We ran r²SCAN on the (001) surface of CaNi2Si2 (space group I4/mmm) (ending in half a plane of Ca over Si) and found that its surface energy is 1.5 J/m2. We ran r²SCAN on the (100) surface of MoZn7 (space group Fm-3m) (ending in half a plane of Zn over MoZn3) and found that its surface energy is 1.2 J/m2. We ran r²SCAN on the orthorhombic ScGa2 (001) surface (space group Imma) (2 Ga termination above Sc) and found that its surface energy is 1.4 J/m2. We ran r2SCAN+U on the monoclinic SrV(AsO4)2 (001) surface (space group C2/m) (a half-occupied layer of Sr termination above O) and found that its surface energy is 0.8 J/m2. When the orthorhombic TaIr2Ge2 (031) surface (space group Pnnm) (Ir2Ge termination above Ta) is calculated with r²SCAN, the surface energy is 1.6 J/m2. When the monoclinic Cs4PbO3 (001) surface (space group P21) (O termination above Cs) is calculated with r2SCAN+rVV10, the surface energy is 0.3 J/m2. When the tetragonal Zn3BeSe4 (102) surface (space group I-42m) (Se termination above Zn3BeSe2) is calculated with r²SCAN, the surface energy is 0.4 J/m2. We ran r²SCAN on the orthorhombic BiO2 (010) surface (space group Pnna) (a half-occupied layer of Bi termination above O) and found that its surface energy is 0.7 J/m2. When the monoclinic Ta2O5 (001) surface (space group C2) (O termination above Ta) is calculated with r²SCAN, the surface energy is 0.8 J/m2. We ran r²SCAN on the (110) surface of V4SiSb2 (space group I4/mcm) (ending in half a plane of Sb over 2 V) and found that its surface energy is 1.1 J/m2. We ran r²SCAN on the trigonal YAl2Si2 (10-11) surface (space group P-3m1) (Al termination above Si) and found that its surface energy is 0.9 J/m2. We ran r²SCAN on the (210) facet of florenskyite (TiFeP) (P termination above Ti) and found that its surface energy is 1.7 J/m2.